Calculated properties

| Formula | Symmetry | Case | Functional | Result |
|---|---|---|---|---|
| NiSrY | Cmcm | - | DFT-r2SCAN | ρ$_{calc}$ 4.27 g/cm3; signed distance to the hull of all other phases (positive above) 85 meV per atom; cohesion energy 3.69 eV/atom; N(E$_F$) 0.90 per eV per atom |
| O$_{12}$Re$_2$Y$_5$ | C2/m | - | DFT-r2SCAN | average volume per atom 13.1 Å^3/atom |
| orthorhombic ZnGeN2 | Pna21 | neutral Zn vacancy | r2SCAN with the RPA's correction | RPA-corrected zinc vacancy formation energy 6.10 eV |
| GaMn$_6$Si$_5$Zr | P$\bar{6}$m2 | - | DFT-r2SCAN | modulus of elasticity in shear 126 GPa; E 301 GPa |
| Nb15OsB16 | Cmm2 | - | DFT-r2SCAN | ΔE$_f$ -0.79 eV/atom |
| NO$_3$PSr$_2$ | Pnma | (001)-oriented surface | DFT-r2SCAN | valence band maximum below the vacuum level 3.18 eV |
| pyrophanite (MnTiO3) | R-3 | start: HSE06 | spin-polarised G₀W₀@HSE06 (with r2SCAN+U's spin-orbit coupling added) | QP band gap E$_g$ (G0W0/HSE06, with SOC) 4.21 eV; splitting between majority- and minority-spin CBMs (HSE06-based G0W0, SOC included) 0.00 eV; energy of the lowest unoccupied d state above the CBM (G0W0 on HSE06, with SOC) 0.00 eV |
| orthorhombic distrontium germanide | - | - | DFT-r2SCAN | magnetic moment per atom 0.00 μB per atom |
| Na2CeMnO4 | I-4m2 | - | r2SCAN+U | ρ$_{calc}$ 4.95 g/cm3; signed distance to the hull of all other phases (positive above) 17 meV per atom |
| cubic magnesium hexafluorozirconate | - | gap: HSE06, wavelength: 589, thickness: 500 | DFT-r2SCAN | theoretical Kane energy parameter of the lowest vertical band-to-band transition 0.00 eV |
| LiRu$_2$Sc$_3$ | P4/mmm | - | DFT-r2SCAN | average volume per atom 18.8 Å^3/atom |
| famatinite-type AsCu$_3$Se$_4$ | - | - | DFT-r2SCAN | average volume per atom 21.4 Å^3/atom |
| HfNb2Mo | Immm | - | DFT-r2SCAN | modulus of elasticity in shear 56 GPa; E 152 GPa |
| Sr2F5 | Ibam | (010) surface | r2SCAN+rVV10 | valence band maximum below the vacuum level 8.30 eV |
| AlBaCaF$_7$ | P2/c | - | r2SCAN+rVV10 | ρ$_{calc}$ 4.23 g/cm3; signed distance to the hull of all other phases (positive above) -4 meV per atom; cohesion energy 5.61 eV/atom |
| Al$_2$InP$_3$ | Cc | - | r2SCAN+rVV10 | ρ$_{calc}$ 3.30 g/cm3; signed distance to the hull of all other phases (positive above) 3 meV per atom; cohesion energy 4.06 eV/atom |